WSi (Pnma)
functional: DFT (r2SCAN)
magnetic moment: 0.00 μB per atom

LiIn2AsTeSe (P-4m2)
functional: r2SCAN+rVV10
magnetic moment: 0.00 μB per atom

K4 Mg1 S3 (C2/m, No. 12)
functional: r2SCAN+rVV10
magnetic moment: 0.00 μB per atom

Nb2 P1 S2 (P6_3/mmc, No. 194)
functional: r2SCAN+rVV10
magnetic moment: 0.00 μB per atom

CoNi5Sn2 (Amm2)
functional: DFT (r2SCAN)
magnetic moment: 0.00 μB per atom

Al1 Ga26 Nb1 O5 Sr1 Ti8 (I4mm, No. 107)
functional: DFT (r2SCAN)
magnetic moment: 0.00 μB per atom

As1 In3 Te3 (I-43m, No. 217)
functional: r2SCAN+rVV10
magnetic moment: 0.00 μB per atom

Ag2 Cs2 Si1 Te4 (Ibam, No. 72)
functional: r2SCAN+rVV10
magnetic moment: 0.00 μB per atom

SnWO4 (P213)
functional: r2SCAN+U+rVV10
magnetic moment: 0.00 μB per atom

Mo4 S10 Se7 Te3 Ti3 Zr3 (P3, No. 143)
functional: r2SCAN+rVV10
magnetic moment: 0.00 μB per atom

Al1 Ru2 Ti1 (Pmma, No. 51)
functional: DFT (r2SCAN)
magnetic moment: 0.00 μB per atom

Ge2 La2 Pd1 Ru1 (P-4m2, No. 115)
functional: DFT (r2SCAN)
magnetic moment: 0.06 μB per atom

2H-SrNiO3
functional: DFT (r2SCAN)
magnetic moment: 0.00 μB per atom

LuBiO4 (P2/c)
functional: DFT (r2SCAN)
magnetic moment: 0.00 μB per atom

Y2Si2O7 (Pcca)
functional: DFT-PBEsol
magnetic moment: 0.00 μB per atom

C7 Ge2 Hf3 Ta6 (P3m1, No. 156)
functional: r2SCAN+rVV10
magnetic moment: 0.00 μB per atom

Bi1 O3 Sc1 (Pnma, No. 62)
functional: DFT (r2SCAN)
magnetic moment: 0.00 μB per atom

Al1 Ir4 Zn1 Zr2 (I4/mmm, No. 139)
functional: DFT (r2SCAN)
magnetic moment: 0.00 μB per atom

Ba2 O6 Os1 (Fm-3m, No. 225)
functional: DFT (r2SCAN)
magnetic moment: 0.00 μB per atom

La3 N8 Th2 Ti2 (I4mm, No. 107)
functional: DFT (r2SCAN)
magnetic moment: 0.00 μB per atom

Fe17 Hg4 Mg1 Zn4 (P4/m, No. 83)
functional: DFT (r2SCAN)
magnetic moment: 1.78 μB per atom

F2 N1 Ta1 (Pnma, No. 62)
functional: r2SCAN+rVV10
magnetic moment: 0.00 μB per atom

Ba24 Hf5 Hg1 O36 (P1, No. 1)
functional: r2SCAN0
magnetic moment: 0.00 μB per atom

Al18 O32 Zn5 (R3m, No. 160)
functional: hybrid DFT (HSE06)
magnetic moment: 0.00 μB per atom